Computed values

In experiments on Sc2O3 (Ia-3), the formation enthalpy is -1910.6 kJ/mol. With PBEsol, we obtain for Gd2S3-type scandium sesquioxide an enthalpy of formation of -3.51 eV atom⁻¹.
Calculations on HgMg3SeTe3 [P3m1] with HSE06 yield an enthalpy of formation of -0.92 eV atom⁻¹.
With PBEsol, we obtain for Sn2SiGe3 [Cm] an enthalpy of formation of 0.05 eV atom⁻¹.
With PBEsol, we obtain for BeSnSb2 [I-42d] an enthalpy of formation of 0.03 eV atom⁻¹.
With HSE06+D3(BJ), we obtain for AuNCO [Cmcm] an enthalpy of formation of 0.52 eV atom⁻¹.
Calculations on CsScCdI6 [P312] with HSE06 yield an enthalpy of formation of -1.35 eV atom⁻¹.
With AM05, we obtain for In3SbS3 [Cm] an enthalpy of formation of -0.36 eV atom⁻¹.
With r²SCAN, we obtain for OsPt5 [Cmmm] an enthalpy of formation of 0.09 eV atom⁻¹.
Calculations on TaRuPtNi [Pmmm] with PBEsol yield an enthalpy of formation of -0.49 eV atom⁻¹.
Calculations on CsBrF2 [R-3m] with vdW-DF-cx yield an enthalpy of formation of -2.12 eV atom⁻¹.
With PBEsol, we obtain for kesterite CZGeS [I-4] an enthalpy of formation of -0.50 eV atom⁻¹.
Calculations on PtSTe [F-43m] with LDA (remark: doubtful: it includes the strain energy of another functional's geometry) yield an enthalpy of formation of -0.40 eV atom⁻¹.